DFT results

At the r²SCAN level, Na2ZrMo3O12 (C2/c) shows a C44 of 39.2 GPa, a C55 of 28.7 GPa, a C66 of 25.2 GPa, a C15 of -7.4 GPa, a C25 of -8.7 GPa and a C35 of -6.4 GPa. According to r²SCAN, Cu6Zn3As4S12 (R3) has a C15 of 7.4 GPa. According to r²SCAN, Sc3SbSe2 (C2/c) has a C11 of 139 GPa, a C12 of 43.1 GPa, a C13 of 58.4 GPa, a C22 of 137 GPa, a C23 of 57.8 GPa and a C33 of 121 GPa. At the r²SCAN+rVV10 level, C10H14Cu2I2N4Se2 (P21/c) shows a C44 of 11.2 GPa, a C55 of 11.4 GPa, a C66 of 11.2 GPa, a C15 of 6.5 GPa, a C25 of 0.8 GPa and a C35 of -0.3 GPa. According to r²SCAN, La4Rh2Ir (Fdd2) has a C44 of 19.2 GPa, a C55 of 20.3 GPa and a C66 of 19.8 GPa. According to r²SCAN, Sc5Rh4Si10 (P4/mbm) has a C11 of 263 GPa, a C12 of 85.6 GPa, a C13 of 83.8 GPa, a C33 of 224 GPa, a C44 of 44.4 GPa and a C66 of 77.2 GPa. According to r²SCAN, Fe2VSe4 (C2/m) has a C11 of 31.1 GPa, a C12 of 20.5 GPa, a C13 of 27.7 GPa, a C22 of 107 GPa, a C23 of 30.1 GPa and a C33 of 80.3 GPa. At the r²SCAN level, SrIr2Ga3 (Cmcm) shows a C11 of 130 GPa, a C12 of 89.8 GPa, a C13 of 55.1 GPa, a C22 of 183 GPa, a C23 of 90.3 GPa and a C33 of 269 GPa.